First-principles data

## NaMn2InTe4 (I-42m), +4.5% uniaxial deformation along [110], cell otherwise fixed
r2SCAN results
remark: doubtful
harmonic mean of the directional hole effective masses: 3.871 m0

## MgLaAlO4 (I4mm)
PBEsol results
harmonic mean of the directional hole effective masses: 1.994 m0

## SnMgS2 (I4mm)
LDA+SOC results
harmonic mean of the directional hole effective masses: 0.321 m0

## o-HfO2 (Pca21), uniaxial [010] strain of +1.6%
rev-vdW-DF2 results
harmonic mean of the directional hole effective masses: 1.751 m0
ΔE vs. the undeformed cell: 2.942 meV per atom
σ (uniaxial, tension positive): 5.421 GPa

## WMoS2Se2 (P3m1), +2% uniaxial deformation along [11-20], cell otherwise fixed
LDA results
harmonic mean of the directional hole effective masses: 0.723 m0
ΔE vs. the undeformed cell: 4.931 meV per atom
σ (uniaxial, tension positive): 4.193 GPa

## Al5InN6 (P4/mmm)
PBEsol results
harmonic mean of the directional hole effective masses: 0.446 m0

## Cs2Sn2Cl3Br3 (P-4m2)
PBE+D3 results
harmonic mean of the directional hole effective masses: 0.076 m0

## AlBN2 (P-4m2), (100) in-plane biaxial strain of -1%
r2SCAN results
remark: doubtful
harmonic mean of the directional hole effective masses: 0.740 m0

## K3Cd2Cl7 (I4/mmm)
PBE results
remark: doubtful
harmonic mean of the directional hole effective masses: 1.875 m0

## FeGa3 (P42/mnm), (001) in-plane biaxial strain of +1%
PBE results
harmonic mean of the directional hole effective masses: 1.433 m0
ΔE vs. the undeformed cell: 1.771 meV per atom
mean in-plane normal stress in the tension-positive convention: 1.763 GPa

## Y6ScInN8 (C2/m), +1.5% uniaxial strain along [001]
PBE results
harmonic mean of the directional hole effective masses: 0.498 m0
ΔE vs. the undeformed cell: 2.460 meV per atom
σ (uniaxial, tension positive): 3.796 GPa

## Tl3AsS3 (R3m), [0001], [11-20] shear strain component = +4.5%
GLLB-SC results
harmonic mean of the directional hole effective masses: 0.465 m0

## LaPb2TaO6 (C2/m), (001) in-plane biaxial strain of -1.2%
r2SCAN results
harmonic mean of the directional hole effective masses: 0.894 m0
ΔE vs. the undeformed cell: 2.395 meV per atom
mean in-plane normal stress in the tension-positive convention: -2.002 GPa

## PbFCl-type YOCl
mBJ results
harmonic mean of the directional hole effective masses: 1.264 m0

## CdZnSSe (P3m1), with the lattice vectors of MgZnSSe
PBE results
harmonic mean of the directional hole effective masses: 0.345 m0

## Li2MnO2F (Cc), -1% biaxial strain in the (001) plane
PBEsol results
remark: doubtful: the gap is so narrow that the bands may be inverted
harmonic mean of the directional hole effective masses: 1.682 m0

## CaSrPt2O6 (P-6m2)
PBEsol results
harmonic mean of the directional hole effective masses: 1.658 m0

## Sc2InN3 (P-3m1), (10-10)-plane biaxial strain: +2%, cell clamped out of plane
PBEsol results
harmonic mean of the directional hole effective masses: 0.422 m0
ΔE vs. the undeformed cell: 13.58 meV per atom
mean in-plane normal stress in the tension-positive convention: 8.960 GPa

## B4P3N (P-43m)
r2SCAN results
harmonic mean of the directional hole effective masses: 0.268 m0
Hill-averaged shear modulus G_H: 195.3 GPa
VRH Young's modulus: 439.6 GPa
elastic modulus C11: 414.3 GPa
elastic modulus C12: 86.20 GPa

## Hf3Zr2O10 (R-3m), +3% biaxial strain in the (10-10) plane
PBEsol results
harmonic mean of the directional hole effective masses: 0.707 m0
ΔE vs. the undeformed cell: 19.85 meV per atom
mean in-plane normal stress in the tension-positive convention: 9.856 GPa

## MgZnNBr (R3m)
PBE+D3(BJ) results
harmonic mean of the directional hole effective masses: 0.664 m0

## Zn2Sc2O5 (P63/mmc)
revPBE results
harmonic mean of the directional hole effective masses: 0.883 m0

## Ca5As3H (P63/mcm), (0001) in-plane biaxial strain of -1%
PBEsol results
harmonic mean of the directional hole effective masses: 0.163 m0
ΔE vs. the undeformed cell: 2.174 meV per atom
mean in-plane normal stress in the tension-positive convention: -1.518 GPa

## Ba2PbSn3O9 (P4/mmm), +3% uniaxial deformation along [100], cell otherwise fixed
PBEsol results
remark: doubtful
harmonic mean of the directional hole effective masses: 1.091 m0

## half-Heusler ScPtSb (F-43m)
PBEsol results
harmonic mean of the directional hole effective masses: 0.224 m0
Hill-averaged shear modulus G_H: 58.81 GPa
VRH Young's modulus: 152.5 GPa
elastic modulus C11: 189.3 GPa
elastic modulus C12: 93.11 GPa

## ordered Ge0.75Si0.25O2 (Cmmm), (001) in-plane biaxial strain of +1.5%
PBE results
harmonic mean of the directional hole effective masses: 1.397 m0
ΔE vs. the undeformed cell: 4.157 meV per atom
mean in-plane normal stress in the tension-positive convention: 4.864 GPa

## NaAg2PS4 (I-42m)
LAK results
harmonic mean of the directional hole effective masses: 0.752 m0

## Pb2TiSnO6 (Pmm2)
r2SCAN results
harmonic mean of the directional hole effective masses: 0.596 m0

## zinc-blende ZnS, (001) in-plane biaxial strain of +0.8%
GLLB-SC results
harmonic mean of the directional hole effective masses: 0.409 m0
expt.: unstrained ZnS (zincblende, F-43m): hole mass = 0.59 m_e (300 K)

## ordered CdTe0.5Se0.5 (P-4m2), (110) in-plane biaxial strain of -2.4%
r2SCAN results
harmonic mean of the directional hole effective masses: 0.213 m0
ΔE vs. the undeformed cell: 4.987 meV per atom
mean in-plane normal stress in the tension-positive convention: -1.060 GPa

## 2H-MoTe2, (0001) in-plane biaxial strain of +1.5%
LDA results
harmonic mean of the directional hole effective masses: 1.294 m0

## LaLuAl2O6 (P4/mmm)
r2SCAN+D3(BJ)-ATM results
remark: doubtful
harmonic mean of the directional hole effective masses: 0.871 m0